DFT results

- Cu$_2$RuO$_5$ (space group I4mm), -2.4% (001) biaxial strain, out-of-plane dimension fixed: rev-vdW-DF2 average nearest-neighbor distance 1.841 Å, min. Cu–1NN distance 1.897 Å, distance from Cu to its farthest first-shell neighbor 1.898 Å
- Hg$_2$Cd$_2$Se$_3$S (space group Pm), same cell size and shape as Mg$_2$Hg$_2$Se$_3$S: HSE06 hybrid DFT average nearest-neighbor distance 2.567 Å, mean distance between the cadmium site and the 4 closest atoms 2.599 Å